gaseous As(OH)2 / ωB97M-V//PBE0-D3(BJ) / ground-state spin multiplicity (2S+1): 2
bare amorphous InGaZnO4, Si atom (in C2H8NSi; bonded to 2 H and N, and to O of the surface) of reacted SiH3(NMe2) (split into C2H8NSi (on O and Zn) and H (on Ga)), coverage 0.86 per nm² / r2SCAN on r2SCAN+rVV10 geometries (remark: one small patch, and a learned potential made the glass; other products may be lower) / ground-state Bader charge of Si: 2.88 e / net Bader charge of the core-ionized silicon atom, core-hole charge included: 2.41 e / adsorbate's uptake of Bader electrons in response to core ionisation (overstates the charge transfer): 0.32
F-atom loss on electron ionization of gaseous WSF3 (products: WSF2⁺ + F + 2 e⁻) / ωB97M-V//ωB97X-D3(BJ) (remark: not checked against measurements) / thermodynamic threshold (T = 0 K): 13.67 eV
Cl segregated to the coincidence interface between Mo(110) and TiN(001), one solute atom per 0.84 nm², with TiN strained -1.9% and -4.1% to fit a 12:10 surface-cell match at 26.2° rotation / DFT (PBEsol) (remark: not checked against measurements; an idealized interface, with no sites tried inside the TiN) / segregation energy at the most stable site, relative to a substitutional site in bulk Mo (negative = favorable segregation): -2.43 eV
SiOCH model surface of methylated a-SiO2 (2.8 Si-CH3/nm², 1.4 OH/nm²), reaction O-H* + SnCl4 → O-SnCl3* + HCl, surface cell area 1.45 nm², p = 10 Pa / transition-state theory on HSE06-D3(BJ)//r2SCAN+rVV10 (remark: r2SCAN+rVV10 missed its lab check on sticking probabilities; one patch of a glass that a learned potential made; the slab may have a lower form) / log10(net TOF / s⁻¹) at 150 °C, without competing reactions: -1.8 / log10(net TOF / s⁻¹) at 250 °C, without competing reactions: -1.6 / log10(net TOF / s⁻¹) at 350 °C, without competing reactions: -1.3 / log10(net TOF / s⁻¹) at 450 °C, without competing reactions: -1.2
polar orthorhombic (Pca21) ZrO2, (011) film at -1% biaxial strain / r2SCAN+rVV10 / ECN of Zr: 6.8 / average bond length of Zr: 2.141 Å / ECN of O: 3.4 / average bond length of O: 2.139 Å
aqueous-phase reaction between CH3C(O)OOH and Ge(SiH3)3(SiH2OH) forming CH3COOH and Ge(SiH3)3(OSiH2OH), undissociated species, c = 1 mol/L, pure H2O as implicit solvent only / ωB97M-V/C-PCM//B3LYP-D4 (remark: checked against only a few measurements) / G(products) − G(reactants) at 25 °C: -434.0 kJ/mol
AlH(CH3)F* on Al-terminated Al3Ta(110) / optB88-vdW//rev-vdW-DF2 (remark: the same calculation in rev-vdW-DF2 missed its lab check on binding energies) / Gibbs adsorption energy within the harmonic approximation at 200 °C and 10 Pa: -0.62 eV / Gibbs adsorption energy within the harmonic approximation at 300 °C and 10 Pa: -0.34 eV / Gibbs adsorption energy within the harmonic approximation at 400 °C and 10 Pa: -0.07 eV
reaction between adsorbed TiF4 and adsorbed H giving adsorbed TiF3 and adsorbed HF on Si-terminated C49-TiSi2(021) (indexed with a < c < b) / harmonic transition-state theory on RPBE//rev-vdW-DF2 (remark: the surface itself rearranges; only an estimate, as no saddle converged) / log10(k_rev/s⁻¹) at 300 °C, per site at unit coverages: 7.1
the gas-phase dissociative ionization e⁻ + SiH2(NEtMe) → SiH2 + NEtMe⁺ (rearranged) + 2 e⁻ / CCSD(T)//ωB97X-D3(BJ) (remark: not checked against measurements) / thermodynamic threshold (T = 0 K): 8.17 eV
electron-impact fragmentation of Mo(O)H2 gas into a rearranged MoH2⁺ cation and the atomic anion O⁻ / ωB97M-V//ωB97X-D3(BJ) (remark: not checked against measurements) / thermodynamic threshold (T = 0 K): 11.87 eV
an extra Al atom in hydrogenated amorphous silicon carbonitride (SiCN:H) with 21% H, charge +2, Fermi level at mid-gap, mean over cells' lowest sites / HSE06 on r2SCAN geometries (remark: not checked against measurements; the glass is a bond-switching model; the guest binds to a flaw of the glass in some cells; charge or spin leaves the guest in some cells; the glass settled further in some cells) / solution energy referenced to the isolated Al atom: -3.59 eV
C [Fd-3m, #227], Cu_C, charge -1, spin 1, about C2v symmetry, nucleus: C with 4 C at 1.50 to 1.56 Å, 2.61 Å from the atom with the most spin, mean of 4 alike / PBEsol on HSE06 geometries / ¹³C Fermi contact term a: -5.08 MHz / axial component b of the carbon-13 hyperfine tensor (A∥ = a + 2b): 0.78 MHz / net spin within the atom's Voronoi cell: 0.006 electrons
V_O near the a-SiO2/a-InGaZnO4 interface, model 2, 1.8 Å into the amorphous SiO2 from interface 2, total charge 0, reaction: the O vacancy + H2 → 2 H on its cations / r2SCAN + harmonic transition-state theory (remark: one path at one site in one model; only H's modes are counted; no tunnelling; not checked against measurements) / kH/kD for the forward reaction at 125 °C: 2.3 / kH/kD for the forward reaction at 400 °C: 2.1 / hydrogen/deuterium rate ratio of the back reaction at 125 °C: 2.4 / hydrogen/deuterium rate ratio of the back reaction at 400 °C: 1.8
Si, (N_i–C_i) defect complex, charge 0, Cs symmetry, local vibrational mode: the 2nd highest of 6, shared by the defect's N and C / r2SCAN meta-GGA / Δω_harm (¹⁴N → ¹⁵N at the defect N): -22.3 1/cm / harmonic isotope shift ν(¹³C) − ν(¹²C) for substitution of the defect C atom: -10.6 1/cm
the gas-phase dissociative electron attachment e⁻ + TiF(OH)2 → TiF(OH)⁻ + OH / B2GP-PLYP-D3(BJ)//ωB97X-D3(BJ) (remark: not checked against measurements; spin-contaminated) / thermodynamic threshold (T = 0 K): 4.51 eV